Computed values

formula; space group; system; method; calculated smallest direct gap [eV]
rhombohedral KLaTe2; R-3m; -; HSE06@PBE; 2.970
InGaAl2N4; Pm; +1.5% uniaxial strain along [100]; LDA; 1.604